First-principles data

Formula  Symmetry  Theory  V/N [A^3/atom]
KNa2H3 (potassium sodium hydride)  Immm  r2SCAN+D4  17.0
NbReMo2Se8 (niobium rhenium molybdenum selenide)  Pmm2  HSE06+D3(BJ)  18.7